Pd9Al16 (space group Fm-3m) by r2SCAN -> density 5.55 g/cm³, energy above competing phases 41 meV/atom, cohesive energy 4.46 eV/atom, states at Fermi level 0.31 per eV per atom
tetragonal SrSbH (space group P4/nmm) by PBEsol -> density 4.68 g/cm³, states at Fermi level 0.23 per eV per atom
orthorhombic Nd3TaO7 (space group Cmc21) by r2SCAN -> density 7.54 g/cm³, energy above competing phases -35 meV/atom
tetragonal boron oxide (B2O3) (space group P41212) by r2SCAN+rVV10 -> density 1.68 g/cm³, cohesive energy 6.72 eV/atom [measured: B2O3 (amorphous): density 1812 kg/m³ (298 K); B2O3 (phase not stated): cohesive energy 3145.7 kJ/mol, or 6.5206 eV per atom (298 K, standard enthalpy of atomisation)]
rhombohedral Sc3CuN (space group R-3c) by r2SCAN+rVV10 -> density 4.38 g/cm³, energy above competing phases -1 meV/atom, cohesive energy 5.34 eV/atom, states at Fermi level 0.72 per eV per atom
cubic La3ZnCl3 (space group Pm-3m) by r2SCAN+rVV10 -> density 4.69 g/cm³, energy above competing phases -12 meV/atom, cohesive energy 4.39 eV/atom, states at Fermi level 0.22 per eV per atom
Na4H(OH)3 (space group P1) by r2SCAN+rVV10 -> density 2.10 g/cm³, energy above competing phases 9 meV/atom, cohesive energy 3.29 eV/atom
Ti5AlC3H (space group P3m1) by r2SCAN+rVV10 -> density 4.33 g/cm³, energy above competing phases 21 meV/atom, cohesive energy 6.24 eV/atom, states at Fermi level 0.47 per eV per atom
orthorhombic AlI2Br (space group Cmc21) by r2SCAN+rVV10 -> density 3.86 g/cm³, energy above competing phases 41 meV/atom, cohesive energy 2.90 eV/atom
MgPuO4 (space group Cmmm) by r2SCAN -> density 7.50 g/cm³, energy above competing phases 11 meV/atom, cohesive energy 5.49 eV/atom
CuCd2InSe4 (space group I-42m) by r2SCAN+rVV10 -> density 5.69 g/cm³, energy above competing phases 8 meV/atom, cohesive energy 3.15 eV/atom
tetragonal BaNi2Te2 (space group I4/mmm) by r2SCAN -> density 7.11 g/cm³, energy above competing phases 210 meV/atom, cohesive energy 3.90 eV/atom, states at Fermi level 0.72 per eV per atom
monoclinic Tl2Mo2O7 (space group C2/c) by r2SCAN+rVV10 -> density 6.01 g/cm³, energy above competing phases 43 meV/atom, cohesive energy 5.15 eV/atom
orthorhombic YThB4C2 (space group Pmm2) by PBEsol -> density 6.98 g/cm³, states at Fermi level 0.28 per eV per atom
CrB-type ThCo by r2SCAN -> density 11.83 g/cm³, energy above competing phases -55 meV/atom, cohesive energy 5.50 eV/atom, states at Fermi level 0.65 per eV per atom
CsPbH (space group R-3m) by r2SCAN -> density 5.31 g/cm³, energy above competing phases 76 meV/atom, cohesive energy 2.14 eV/atom, states at Fermi level 0.15 per eV per atom